Simulation summary

Calculations on a normal Si-Si bond in the near-interface region of SiO2 on (001)-oriented Si (model 2) (1.9 Å into the Si from interface 1, total charge 0, reaction: Si-Si + H2O → Si-OH + H-Si) with HISS + transition-state theory with a kT/h prefactor (remark: one path at one site in one model; not checked against measurements) yield a log10(kf/s⁻¹) with zero-point energy correction at 125 °C of -10.0, a log10(kf/s⁻¹) with zero-point energy correction at 400 °C of -0.4, a base-10 logarithm of the reverse rate constant (s⁻¹) including zero-point energy at 125 °C of -18.2 and a base-10 logarithm of the reverse rate constant (s⁻¹) including zero-point energy at 400 °C of -5.3. With r2SCAN + transition-state theory with a kT/h prefactor, we obtain for host-network oxygen near the interface of a-InGaZnO4 covered by a-SiO2 (1.5 Å into the amorphous SiO2 from interface 2, total charge +1, reaction: among the atoms of O-H, a step that breaks Ga-O, Zn-O, Zn-O and O-H and forms Ga-O and O-H) (remark: one path at one site in one model; a more direct path may be much lower; an end point may not be fully relaxed; more than one step, with one saddle converged; not checked against measurements) a log10(kf/s⁻¹) with zero-point energy correction at 125 °C of -1.0, a log10(kf/s⁻¹) with zero-point energy correction at 400 °C of 4.9, a base-10 logarithm of the reverse rate constant (s⁻¹) including zero-point energy at 125 °C of 0.6 and a base-10 logarithm of the reverse rate constant (s⁻¹) including zero-point energy at 400 °C of 5.9. With HSE06 + transition-state theory with a kT/h prefactor, we obtain for near-interface V_O in a HfO2/SiO2/Si(001) heterostructure (4.5 Å into the amorphous HfO2 from interface 2, the first interface of SiO2 with HfO2, total charge +1, reaction: H in the O vacancy → the vacancy + H on a nearby anion) (remark: one path at one site in one model; not checked against measurements) a log10(kf/s⁻¹) with zero-point energy correction at 125 °C of -11.0, a log10(kf/s⁻¹) with zero-point energy correction at 400 °C of -1.0, a base-10 logarithm of the reverse rate constant (s⁻¹) including zero-point energy at 125 °C of 7.4 and a base-10 logarithm of the reverse rate constant (s⁻¹) including zero-point energy at 400 °C of 9.9. With r2SCAN + transition-state theory with a kT/h prefactor, we obtain for a C dangling bond (backed by three C, a C on a Si site of the top layer) near the interface of SiO2 on the polar faces of 4H-SiC (model 4) (0.9 Å into the 4H-SiC from interface 1, the Si face, (0001), of 4H-SiC against SiO2, total charge 0, reaction: C-H + HF → C-F + H2) (remark: one path at one site in one model; an end point may not be fully relaxed; more than one step, with one saddle converged; a lower spin state wasn't relaxed; not checked against measurements) a log10(kf/s⁻¹) with zero-point energy correction at 125 °C of -33.5, a log10(kf/s⁻¹) with zero-point energy correction at 400 °C of -14.3, a base-10 logarithm of the reverse rate constant (s⁻¹) including zero-point energy at 125 °C of -24.2 and a base-10 logarithm of the reverse rate constant (s⁻¹) including zero-point energy at 400 °C of -8.8. With HSE06 + transition-state theory with a kT/h prefactor, we obtain for a Si dangling bond (backed by two Si and one Ge, a model of the Pb1 centre) near the interface of SiO2 on pseudomorphic Si0.75Ge0.25(001) with the in-plane lattice constant of Si (1.0 Å into the Si0.75Ge0.25 from interface 1, total charge 0, reaction: Si-H + H2O → Si-OH + H2) (remark: one path at one site in one model; not checked against measurements) a log10(kf/s⁻¹) with zero-point energy correction at 125 °C of -12.5 and a log10(kf/s⁻¹) with zero-point energy correction at 400 °C of -1.9. Calculations on near-interface oxygen vacancy in a-Al2O3/a-InGaZn4O7 (2.6 Å into the amorphous InGaZn4O7 from interface 2, total charge +2, reaction: H in the O vacancy + H on a nearby anion → the vacancy + H2) with r2SCAN + transition-state theory with a kT/h prefactor (remark: one path at one site in one model; the reactants have a lower arrangement; not checked against measurements) yield a log10(kf/s⁻¹) with zero-point energy correction at 125 °C of 9.6 and a log10(kf/s⁻¹) with zero-point energy correction at 400 °C of 11.2. With LC-ωPBE + transition-state theory with a kT/h prefactor, we obtain for a dangling bond on an N atom bonded to three Ga, near the Al2SiO5–GaN(0001) interface (1.1 Å into the GaN from interface 2, the N face, (000-1), of GaN against Al2SiO5, total charge 0, reaction: among the atoms of N• + H2, a step that breaks N-H and forms N-H) (remark: one path at one site in one model; a more direct path may be much lower; the dangling bond's spin starts on another atom; not checked against measurements) a log10(kf/s⁻¹) with zero-point energy correction at 125 °C of 3.0, a log10(kf/s⁻¹) with zero-point energy correction at 400 °C of 7.3, a base-10 logarithm of the reverse rate constant (s⁻¹) including zero-point energy at 125 °C of 3.0 and a base-10 logarithm of the reverse rate constant (s⁻¹) including zero-point energy at 400 °C of 7.3. With HSE06 + transition-state theory with a kT/h prefactor, we obtain for regular In-O bonding site near the all-amorphous interface of Al2O3 on InGaZnO4 (3.3 Å into the amorphous InGaZnO4 from interface 2, total charge 0, reaction: In-O + H2O → In-OH + H-O) (remark: one path at one site in one model; may include a change elsewhere in the stack; not checked against measurements) a log10(kf/s⁻¹) with zero-point energy correction at 125 °C of 7.9 and a log10(kf/s⁻¹) with zero-point energy correction at 400 °C of 10.2. Calculations on an N dangling bond (backed by two Si) near the interface of Si3N4 on the polar faces of Al0.25Ga0.75N (5.2 Å into the amorphous Si3N4 from interface 1, the metal face, (0001), of Al0.25Ga0.75N against Si3N4, total charge 0, reaction: N• + H2 → N-H + H) with HSE06 + transition-state theory with a kT/h prefactor (remark: one path at one site in one model; not checked against measurements) yield a log10(kf/s⁻¹) with zero-point energy correction at 125 °C of 5.7, a log10(kf/s⁻¹) with zero-point energy correction at 400 °C of 8.9, a base-10 logarithm of the reverse rate constant (s⁻¹) including zero-point energy at 125 °C of 3.3 and a base-10 logarithm of the reverse rate constant (s⁻¹) including zero-point energy at 400 °C of 7.5. With r2SCAN + transition-state theory with a kT/h prefactor, we obtain for a Ge dangling bond (backed by three O) near the interface of GeO2 on Ge(001) (3.7 Å into the amorphous GeO2 from interface 2, total charge +1, reaction: Ge-H + H on an anion → bare Ge + H2) (remark: one path at one site in one model; not checked against measurements) a log10(kf/s⁻¹) with zero-point energy correction at 125 °C of -2.6 and a log10(kf/s⁻¹) with zero-point energy correction at 400 °C of 3.9. With HSE06 + transition-state theory with a kT/h prefactor, we obtain for a Si dangling bond (backed by two N and one O) near the interface of Si2N2O on Si(001) (3.4 Å into the amorphous Si2N2O from interface 2, total charge 0, reaction: Si• + H2 → Si-H + H) (remark: one path at one site in one model; the released atom ends up bonded, not free; an end point may not be fully relaxed; not checked against measurements) a log10(kf/s⁻¹) with zero-point energy correction at 125 °C of 4.5 and a log10(kf/s⁻¹) with zero-point energy correction at 400 °C of 8.2. With HSE06 + transition-state theory with a kT/h prefactor, we obtain for host-network oxygen near the interface of a-In2O3 covered by a-HfO2 (3.0 Å into the amorphous HfO2 from interface 2, total charge +1, reaction: O-H → H on another O, sought towards the channel's middle) (remark: one path at one site in one model; not checked against measurements) a log10(kf/s⁻¹) with zero-point energy correction at 125 °C of 8.6, a log10(kf/s⁻¹) with zero-point energy correction at 400 °C of 10.6, a base-10 logarithm of the reverse rate constant (s⁻¹) including zero-point energy at 125 °C of 10.2 and a base-10 logarithm of the reverse rate constant (s⁻¹) including zero-point energy at 400 °C of 11.6. With r2SCAN + transition-state theory with a kT/h prefactor, we obtain for an O vacancy near the interface of amorphous La2O3 on amorphous SiO2 (1.8 Å into the amorphous La2O3 from interface 1, total charge +1, reaction: H in the O vacancy → the vacancy + H on a nearby anion) (remark: one path at one site in one model; a lower spin state wasn't relaxed; not checked against measurements) a log10(kf/s⁻¹) with zero-point energy correction at 125 °C of -18.3 and a log10(kf/s⁻¹) with zero-point energy correction at 400 °C of -5.3. Calculations on three-coordinated Si defect (2 × Si, 1 × O neighbors) near the interface of Si(001) with Al2O3 (0.6 Å into the Si from interface 1, the upper (001) face of Si against Al2O3, total charge 0, reaction: Si-H + H′2 → Si-H′ + HH′) with HISS + transition-state theory with a kT/h prefactor (remark: one path at one site in one model; the same calculation in HSE06 missed its lab check) yield a log10(kf/s⁻¹) with zero-point energy correction at 125 °C of -15.8, a log10(kf/s⁻¹) with zero-point energy correction at 400 °C of -3.8, a base-10 logarithm of the reverse rate constant (s⁻¹) including zero-point energy at 125 °C of -15.8 and a base-10 logarithm of the reverse rate constant (s⁻¹) including zero-point energy at 400 °C of -3.8. With r2SCAN + transition-state theory with a kT/h prefactor, we obtain for a dangling bond on an N atom bonded to three Ga, near the SiO2–GaN(1-100) interface (0.7 Å into the GaN from interface 2, total charge 0, reaction: N• + H2 → N-H + H) (remark: one path at one site in one model; not checked against measurements) a log10(kf/s⁻¹) with zero-point energy correction at 125 °C of 10.6, a log10(kf/s⁻¹) with zero-point energy correction at 400 °C of 11.8, a base-10 logarithm of the reverse rate constant (s⁻¹) including zero-point energy at 125 °C of 7.1 and a base-10 logarithm of the reverse rate constant (s⁻¹) including zero-point energy at 400 °C of 9.7. With r2SCAN + transition-state theory with a kT/h prefactor, we obtain for a Ge dangling bond back-bonded to three Ge atoms near the Al2O3/Ge(001) interface (0.6 Å into the Ge from interface 2, the lower (001) face of Ge against Al2O3, total charge 0, reaction: Ge• + H2 → Ge-H + H) (remark: one path at one site in one model; the released atom ends up bonded, not free; an end point may not be fully relaxed; not checked against measurements) a log10(kf/s⁻¹) with zero-point energy correction at 125 °C of -2.7 and a log10(kf/s⁻¹) with zero-point energy correction at 400 °C of 3.9. Calculations on an O vacancy near the interface of amorphous HfO2 on amorphous InGaZnO4 (0.5 Å into the amorphous InGaZnO4 from interface 2, total charge +1, reaction: H in the O vacancy → the vacancy + H on a nearby anion) with HISS + transition-state theory with a kT/h prefactor (remark: one path at one site in one model; not checked against measurements) yield a log10(kf/s⁻¹) with zero-point energy correction at 125 °C of -7.8 and a log10(kf/s⁻¹) with zero-point energy correction at 400 °C of 0.9. Calculations on near-interface oxygen vacancy in a-Al2O3/a-InGa3Zn2O8 (4.9 Å into the amorphous InGa3Zn2O8 from interface 1, total charge 0, reaction: the O vacancy + H2 → 2 H on its cations) with r2SCAN + transition-state theory with a kT/h prefactor (remark: one path at one site in one model; not checked against measurements) yield a log10(kf/s⁻¹) with zero-point energy correction at 125 °C of 4.0, a log10(kf/s⁻¹) with zero-point energy correction at 400 °C of 7.9, a base-10 logarithm of the reverse rate constant (s⁻¹) including zero-point energy at 125 °C of 0.7 and a base-10 logarithm of the reverse rate constant (s⁻¹) including zero-point energy at 400 °C of 5.9. With r2SCAN + transition-state theory with a kT/h prefactor, we obtain for a near-interface Si dangling-bond defect (two Ge neighbors, one O neighbor) in HfO2/SiO2/strained Si0.75Ge0.25(001) (lattice-matched in plane to Si) (0.4 Å into the Si0.75Ge0.25 from interface 4, the lower (001) face of Si0.75Ge0.25 against SiO2, total charge 0, reaction: Si-H + HF → Si-F + H2) (remark: one path at one site in one model; not checked against measurements) a log10(kf/s⁻¹) with zero-point energy correction at 125 °C of -9.9 and a log10(kf/s⁻¹) with zero-point energy correction at 400 °C of -0.3. With HSE06 + transition-state theory with a kT/h prefactor, we obtain for a regular Ga-O bond near the interface of Al2O3 on GaN(0001) (0.1 Å into the amorphous Al2O3 from interface 1, the Ga face, (0001), of GaN against Al2O3, total charge 0, reaction: Ga-O + H2 → Ga-H + H-O) (remark: one path at one site in one model; not checked against measurements) a log10(kf/s⁻¹) with zero-point energy correction at 125 °C of 3.0, a log10(kf/s⁻¹) with zero-point energy correction at 400 °C of 7.3, a base-10 logarithm of the reverse rate constant (s⁻¹) including zero-point energy at 125 °C of 9.9 and a base-10 logarithm of the reverse rate constant (s⁻¹) including zero-point energy at 400 °C of 11.4. With HSE06 + transition-state theory with a kT/h prefactor, we obtain for near-interface oxygen vacancy in a-Al2O3/a-In3GaZn2O8 (0.4 Å into the amorphous Al2O3 from interface 1, total charge +1, reaction: H in the O vacancy → the vacancy + H on a nearby anion) (remark: one path at one site in one model; not checked against measurements) a log10(kf/s⁻¹) with zero-point energy correction at 125 °C of -12.8, a log10(kf/s⁻¹) with zero-point energy correction at 400 °C of -2.1, a base-10 logarithm of the reverse rate constant (s⁻¹) including zero-point energy at 125 °C of 1.1 and a base-10 logarithm of the reverse rate constant (s⁻¹) including zero-point energy at 400 °C of 6.2. With r2SCAN + transition-state theory with a kT/h prefactor, we obtain for an O vacancy near the interface of amorphous Al2O3 on β-Ga2O3(-201) (1.1 Å into the β-Ga2O3 from interface 1, total charge +1, reaction: H in the O vacancy → the vacancy + H on a nearby anion) (remark: one path at one site in one model; not checked against measurements) a log10(kf/s⁻¹) with zero-point energy correction at 125 °C of -5.5 and a log10(kf/s⁻¹) with zero-point energy correction at 400 °C of 2.2. Calculations on regular Al-O bonding site near the all-amorphous interface of Al2O3 on SiO2 (0.6 Å into the amorphous Al2O3 from interface 1, total charge 0, reaction: Al-O + H2O → Al-OH + H-O) with r2SCAN+rVV10 + transition-state theory with a kT/h prefactor (remark: one path at one site in one model; the bonds that change differ from those named; an end point may not be fully relaxed; more than one step, with one saddle converged; not checked against measurements) yield a log10(kf/s⁻¹) with zero-point energy correction at 125 °C of -1.1 and a log10(kf/s⁻¹) with zero-point energy correction at 400 °C of 4.8. Calculations on a near-interface As dangling bond back-bonded to one Al, one Ga and one In in Al2O3/As-terminated In0.5Ga0.5As(001) (1.1 Å into the In0.5Ga0.5As from interface 1, the upper As-terminated (001) face of In0.5Ga0.5As against Al2O3, total charge +1, reaction: As-H + H in a bond of the channel → bare As + H2) with HSE06 + transition-state theory with a kT/h prefactor (remark: one path at one site in one model; the bonds that change differ from those named; not checked against measurements) yield a log10(kf/s⁻¹) with zero-point energy correction at 125 °C of -3.4, a log10(kf/s⁻¹) with zero-point energy correction at 400 °C of 3.5, a base-10 logarithm of the reverse rate constant (s⁻¹) including zero-point energy at 125 °C of 0.1 and a base-10 logarithm of the reverse rate constant (s⁻¹) including zero-point energy at 400 °C of 5.5.